Simulation summary

SiO2 on Si(001), Si dangling bond (backed by three Si, a centre of the Pb family) near the interface, 0.9 Å into the Si from interface 1, total charge 0, reaction: Si-F + H2O → Si-OH + HF by r2SCAN meta-GGA (remark: one path at one site in one model; the reactants have a lower arrangement; not checked against measurements) => energy of the reaction's starting structure, taking the isolated uncharged passivated site plus H2O in vacuum as zero 0.20 eV